Calculated properties

compound	system	theory	Bader charge of reacting O (TS) [e]	Bader charge of reacting H (TS) [e]	Bader charge of reacting V (TS) [e]	Bader charge of reacting Cl (TS) [e]
α-cristobalite SiO2(101) with 4.9 single silanols per nm²	reaction O-H* + VCl4 → O-VCl3* + HCl (first ligand exchange), 1.63 nm² cell	r2SCAN+rVV10	-1.39	0.58	1.92	-0.65